DFT results

Mg5In6 in P-1 | r2SCAN meta-GGA | worst-axis resistivity scaling figure of merit ρ0 × λ 12.2 ×10⁻¹⁶ Ω m²
Y2FeIr4B4 in Fmmm | r2SCAN meta-GGA | worst-axis resistivity scaling figure of merit ρ0 × λ 33.2 ×10⁻¹⁶ Ω m²
Sr2Pd4GaAs3 in P-4m2 | r2SCAN meta-GGA | worst-axis resistivity scaling figure of merit ρ0 × λ 24.1 ×10⁻¹⁶ Ω m²
Pd3IrSe8 in R-3m | r2SCAN+rVV10 | worst-axis resistivity scaling figure of merit ρ0 × λ 68.9 ×10⁻¹⁶ Ω m²
W6Mo5Mn in P-1 | r2SCAN meta-GGA | worst-axis resistivity scaling figure of merit ρ0 × λ 18.4 ×10⁻¹⁶ Ω m²
Co2MoAl in P4/mmm | r2SCAN meta-GGA | worst-axis resistivity scaling figure of merit ρ0 × λ 18.8 ×10⁻¹⁶ Ω m²
CaYNi2As2 in P-3m1 | r2SCAN meta-GGA | worst-axis resistivity scaling figure of merit ρ0 × λ 807 ×10⁻¹⁶ Ω m²
ZnGa2Al in P4/mmm | r2SCAN meta-GGA | worst-axis resistivity scaling figure of merit ρ0 × λ 6.29 ×10⁻¹⁶ Ω m²